Calculated properties

r²SCAN+rVV10 predicts that hexagonal CoTiGe (space group P-62m) (-3.6% uniaxial strain along [11-20], other dimensions held) has a magnetic moment of 0.15 μB per atom.
PBEsol+DMFT gives L12 TiAl3 (space group Pm-3m) a largest lasting moment of a d shell in the paramagnet of 0.169 μB, a largest instantaneous moment of a d shell of 1.656 μB and a mass enhancement of the quasiparticles of 1.126.
DFT (r2SCAN) gives triclinic AlScCu₂S₃Se (space group P1) (remark: doubtful) a hole mass (harmonic mean over directions) of 1.746 m_e.
hybrid DFT (HSE06) gives tetragonal Ag₂BeGeS₄ (space group I-42m) (on the lattice of BeAg2SnS4) (remark: without LO-TO splitting) a highest zone-center phonon of 501 cm⁻¹.
PET-OMAD-S (machine-learned potential) gives monoclinic Cd₄S₃O (space group Cm) a bulk modulus of 65 GPa.
PET-MAD-S 1.6 (machine-learned potential) predicts that tetragonal CuPd₂Pt (space group P4/mmm) has a lowest optical phonon at the zone centre (negative if imaginary) of 126.4 cm⁻¹.
r²SCAN+D3(BJ) predicts that Sc2Te2S (space group R-3m) (remark: without LO-TO splitting) has a highest zone-center phonon of 282 cm⁻¹.
DFT (PBEsol) predicts that monoclinic Zr₃HfSc (space group Cm) has a density of states within about 0.2 eV of the Fermi level of 1.418 states/eV per atom.